Al (aluminum) [Fm3̄m], step along [010] on the (100) surface, unreconstructed, monatomic step, from vicinal (501), terrace width 10.0 Å by LDA on rescaled PBEsol geometries (remark: the same calculation in r2SCAN+rVV10 missed its lab check; not converged with the slab's thickness or the k-mesh) -> step energy per repeat unit along the edge 234 meV, step formation energy β per unit length 58.6 meV/Å
*SiCl₂F → *SiClF + *Cl on NbSi₂(101̄2) (Si-terminated) by harmonic transition-state theory on optB88-vdW//rev-vdW-DF2 (remark: the same calculation in rev-vdW-DF2 missed its lab check on barriers) -> log10 k_f(200 °C) in s⁻¹ 10.8, log10 k_f(300 °C) in s⁻¹ 11.1, log10 k_f(400 °C) in s⁻¹ 11.3, 300 °C reverse rate constant per site at unit coverages, log10(k/s⁻¹) 8.3
the aqueous conversion of [Cu(C6H5O)(H2O)5]⁺ (octahedral, doublet, ligand bound by 1 phenolic O) to [Cu(C6H5O)(H2O)4]⁺ (square pyramidal, doublet, ligand bound by 1 phenolic O), balanced by liquid water; ligand, in any protonation state: phenolate by LC-ωPBE-D3(BJ)/SMD//B3LYP-D4 with no outer waters (remark: not checked against measurements) -> standard free energy change ΔG° at 25 °C -5.1 kJ/mol
reaction acac* → CH3C(CH)O* + CH3CO* on Al/Rh-terminated RhAl(110), acac: acetylacetonate by r2SCAN+rVV10//rev-vdW-DF2 (remark: the same calculation in rev-vdW-DF2 missed its lab check) -> intrinsic activation energy of the surface step, from the adsorbed reactant 0.63 eV
otherwise H-terminated Si(111), gain peak (mostly the Si-H stretch of SiH bonded to three Si) in the infrared difference spectrum (after less before, reacting groups only, field normal to the surface, 20 cm-1 line width) of the step GeH4(g) → GeH3* + H* (at two neighbouring top atoms (bare Si and bare Si)), 1.2 nm² supercell by r2SCAN+rVV10 (remark: the product may have lower forms) -> harmonic vibrational frequency 2149 1/cm
4-layer stack of H-MoTe2 in AbA BcB CaC AbA stacking, site order bottom to top, uppercase = anion, symmetric double-gate doping, T_el = 300 K, fixed ions, ΔV = V_vac(top) − V_vac(bottom), each extrapolated to the midplane of the outermost atoms by r2SCAN+rVV10 (remark: this method missed its lab check) -> out-of-plane potential step at electron sheet concentration n_s = 3×10¹³ cm⁻² -25.1 mV
gaseous SiFCl2I⁺, doublet, cation of: dichlorofluoroiodosilane by ωB97X-D3(BJ) -> Hirshfeld partial charge on silicon 0.47 e, Hirshfeld partial charge on fluorine -0.14 e, least positive Hirshfeld partial charge among the chlorine atoms 0.04 e, most positive stockholder (Hirshfeld) charge of any Cl atom 0.05 e, Hirshfeld partial charge on iodine 0.57 e, Hirshfeld spin population on the Si atom 0.02
short-circuited Pt(001)/PbTiO₃(001)/Pt(001) capacitor with a tetragonal P4mm film, 17 cation planes thick, ending in PbO, fcc Pt strained to fit the film, abrupt single-domain model, with Sr in place of all the outermost cations at its top interface, polarized toward the top interface, at the interface that the polarization points away from by r2SCAN+rVV10 (remark: not checked against measurements) -> vertical distance between the outermost film cations and the electrode's surface plane 2.57 angstrom, buckling Δz of the first electrode plane 0.32 angstrom, σ_Bader (electrode half next to the interface) 0.57 e/nm², average atoms-in-molecules (AIM) charge q(O) of the film's outermost oxygen -1.10 e, largest outward offset of the film's O from its terminal cation layer 0.38 angstrom
decomposition of chemisorbed or physisorbed CH₂N to surface-bound HCN and H on Al/Ni-terminated NiAl(110) by r2SCAN+rVV10//rev-vdW-DF2 (remark: not checked against measurements) -> reaction energy relative to isolated adsorbed species, without coadsorbate interactions 0.29 eV
amorphous Al₂O₃ with 7.2×10¹⁴ OH/cm², reaction CHO2* + H* → H2 + CO2* at a full inhibitor layer of HCOOH (bound by HCOOH + OH* → CHO2* + H2O; 4.5 per nm²), 1.11 nm² surface unit cell by transition-state theory on r2SCAN+rVV10 (remark: this method missed its lab check on layers' densities and losses; a product that is written as adsorbed lies loose; one patch of a glass that a learned potential made; other bonds change too; the initial surface has a lower form; the loss may only thin the layer; the slab has a lower form; with estimated vibrations) -> log₁₀ of the net reaction rate per surface site (s⁻¹) at 150 °C, side reactions ignored -10.6, log₁₀ of the net reaction rate per surface site (s⁻¹) at 250 °C, side reactions ignored -6.0, log₁₀ of the net reaction rate per surface site (s⁻¹) at 350 °C, side reactions ignored -2.9, log₁₀ of the net reaction rate per surface site (s⁻¹) at 450 °C, side reactions ignored -0.6
dried a-SiO₂ slab with a free OH coverage of 1.4 nm⁻² and strained Si exposed at the surface, C atom (in CO; bonded to O, and to O and Si of the surface) of reacted CO (inserted into a surface Si-O bond), coverage 0.69 × 10¹⁴ cm⁻² by HSE06 ΔSCF on r2SCAN+rVV10 geometries (remark: not checked against measurements; one small patch, and a learned potential made the glass; the surface is metastable, as it has a lower form; other products may be lower; less sure, as electrons probably drifted into a level that the hole pulls down) -> ΔBE(C 1s) vs. C bonded to O in CO(g) -1.79 eV
brookite TiO2 with 3 Sn for Ti in 8 formula units, one quasi-random cell, stress-free by r2SCAN+rVV10 (remark: this method missed its lab check; these methods wrongly put other TiO2 phases below rutile; the brookite cell's phonons weren't tested) -> total-energy difference (this phase minus rutile) 54.3 meV per formula unit